Simulation summary

Within r²SCAN molecular dynamics, one impact of a neutral 25 eV F atom on fluorinated m-HfO$_{2}$($\bar{1}$11) slab with F coverage of 18.3 nm⁻² (perpendicular incidence, target point 0.1 Å from the highest Hf, line 0.54 Å from F lying 1.8 Å above the top and 0.10 Å from Hf lying at the top, substrate at 0 K, depth zero at the host's highest atom and negative above it) (remark: one trajectory, not a mean) is found to have a kinetic energy of the slab (at 25.7 fs) of 12.63 eV, a kinetic energy of the slab (at 33.2 fs) of 8.50 eV, a kinetic energy of the slab (at 56.8 fs) of 11.95 eV, a kinetic energy of the slab (at 114.6 fs) of 6.86 eV, a kinetic energy of the slab (at 142.3 fs) of 7.67 eV and a kinetic energy of the slab (at 225.9 fs) of 6.41 eV.
One impact of a neutral 25 eV Ar atom on H-saturated Si(111) (one H per top Si) after 5.2 nm⁻² of exchange, F replacing H (projectile launched perpendicular to the surface, aimed to miss fluorine at height 1.6 Å by 1.28 Å and silicon at depth 0.1 Å by 1.25 Å, 0 K substrate, negative depths lie above the highest host atom) was studied in r²SCAN molecular dynamics (remark: one trajectory, not a mean), where its kinetic energy of the slab (at 32.6 fs) equals 6.35 eV, its kinetic energy of the slab (at 39.9 fs) equals 5.53 eV, its kinetic energy of the slab (at 87.9 fs) equals 5.49 eV, its kinetic energy of the slab (at 227.4 fs) equals 5.64 eV, its kinetic energy of the slab (at 336.9 fs) equals 3.85 eV and its kinetic energy of the slab (at 498.9 fs) equals 2.80 eV.